Calculated properties

Within r2SCAN (on a learned potential's structures, which DFT didn't relax again where its forces were small, with any size correction from that potential's own relaxations), orthorhombic silicon carbide (Pmc2_1, No. 26) (ion: Cu, by: interstitial, directions: 3) is found to have a migration energy E_m for 3D diffusion of Cu_i of 3.38 eV.